| compound | symmetry | case | theory | remark | result |
|---|---|---|---|---|---|
| cubic V₄AlSe₈ | F-43m | Ti on the vanadium site, 1 out of 8 | DFT (PBEsol) | - | density of electronic states g(E) within roughly 0.4 eV on either side of the Fermi level 0.417 states/eV per atom; spin polarization near EF 7.89 %; total spin moment ms of the cell 10.49 μB; maximum site-projected spin moment 1.515 μB |
| NaBa4B3N6 | Im-3m | - | r²SCAN+D3(BJ)-ATM | - | computed largest eigenvalue gap in the neighborhood of the Fermi level 2.604 eV; computed E_gap (HOMO-LUMO) 2.604 eV |
| tetragonal Ti₂Ir₂Co₂ZnGa | P-4m2 | W on the Ti site (site 2 of 2), 1 out of 8 | r2SCAN meta-GGA | - | density of electronic states g(E) within roughly 0.4 eV on either side of the Fermi level 0.347 states/eV per atom; spin polarization near EF 60.95 %; total spin moment ms of the cell 6.38 μB; maximum site-projected spin moment 1.269 μB |
| YSeF | P21/m | - | r2SCAN meta-GGA | - | computed largest eigenvalue gap in the neighborhood of the Fermi level 2.567 eV; computed E_gap (HOMO-LUMO) 2.567 eV |
| hexagonal Ta₄GaC₃ | P6₃/mmc | Si on the Ga site, 16.7% Si substitution | DFT (PBEsol) | - | density of electronic states g(E) within roughly 0.4 eV on either side of the Fermi level 0.316 states/eV per atom |
| tetragonal RbNiC₂N₂Cl | I4/mmm | neutral C antisite on the Cl site, relative to the pure elements, supercell of 28 atoms | DFT (PBEsol) | - | formation energy E_f 7.16 eV |
| trigonal Hf₅TiC₃N₃ | P3m1 | neutral missing N atom (site 3 of 3), cell size N_atoms = 36 | DFT-LDA | - | density of electronic states g(E) within roughly 0.4 eV on either side of the Fermi level 0.264 states/eV per atom |
| orthorhombic ordered Ga₀.₂₅Al₀.₇₅P₀.₇₅As₀.₂₅ | Amm2 | neutral Ga antisite on the As site, cell size N_atoms = 32 | r2SCAN meta-GGA | doubtful: the moment doesn't fit the electron count, so bands are partly filled on this k-mesh | total spin moment ms of the cell 1.332 μB; maximum site-projected spin moment 0.240 μB |
| TiNi2Al5 | I4/mmm | - | HSE12s | - | density of electronic states g(E) within roughly 0.2 eV on either side of the Fermi level 0.225 states/eV per atom |
| rhombohedral ZnMoF₆ (11-20) | R-3 | 7.8 Å thick film | r²SCAN+rVV10 | - | work function Φ 6.11 eV |
| triclinic BaAg₂GeSeTe₃ | P1 | Br on the Te site (site 3 of 3), 1 out of 12 | BEEF-vdW | - | computed largest eigenvalue gap in the neighborhood of the Fermi level 0.457 eV; computed E_gap (HOMO-LUMO) 0.000 eV |
| tetragonal Cs₂TiBr₅I (100) | I4mm | 15.3 Å thick film | HSE06 hybrid DFT | - | computed band gap 2.42 eV |
| monoclinic Hf₂Ti₄In₃ (100) | C2/m | 6.9 Å thick film | vdW-DF-cx | - | work function Φ 3.45 eV |
| NbPdZn₂ | - | (110) film, ~8 Å thick, indexed on the ordered crystal's axes | OFR2 | - | density of electronic states g(E) within roughly 0.2 eV on either side of the Fermi level 0.669 states/eV per atom |
| orthorhombic Ge₅Si₂C | Cmm2 | neutral missing C atom, relative to the pure elements, supercell of 32 atoms | r²SCAN+SOC | doubtful: it includes the strain energy of another functional's geometry | formation energy E_f -0.33 eV |
| hexagonal Y₆PdIn₂ | P-62m | Zr on the Y site (14-fold site), 1 out of 18 | DFT (PBEsol) | - | energy of substitution 0.38 eV |
| Sr2CaAu | Pnma | (100) surface, 11.9 Å film | r2SCAN meta-GGA | - | computed band gap 0.00 eV |
| B1 baria | - | Ge on the O site, 1 out of 27 | r2SCAN meta-GGA | - | energy of substitution 7.95 eV |
| triclinic WVS₂Se₂ | P1 | Bi on the S site (site 4 of 4), 1 out of 8 | rev-vdW-DF2 | doubtful: it includes the strain energy of another functional's geometry | energy of substitution 2.34 eV |
| hexagonal NbAu₂ | P6/mmm | Sc on the Nb site, 1 out of 9 | HSE12s | - | density of electronic states g(E) within roughly 0.4 eV on either side of the Fermi level 0.272 states/eV per atom |
| triclinic ordered ReS₀.₅Te₁.₅ | P-1 | - | rVV10 | - | ΔHf -0.18 eV atom⁻¹ |
| CaLa2SbN | P4/mmm | neutral Ca vacancy, 30-atom cell | DFT (PBEsol) | - | density of electronic states g(E) within roughly 0.4 eV on either side of the Fermi level 0.605 states/eV per atom |
| tetragonal SrRuIrGa₂ (100) | I-4m2 | 8.5 Å thick film | r2SCAN meta-GGA | - | work function Φ 3.89 eV |
| hexagonal W₂Ir₃Co₃ | P-6m2 | Rh on the Ir site, 16.7% Rh substitution | OFR2 | - | density of electronic states g(E) within roughly 0.4 eV on either side of the Fermi level 0.661 states/eV per atom; spin polarization near EF 4.03 %; total spin moment ms of the cell 3.871 μB; maximum site-projected spin moment 0.781 μB |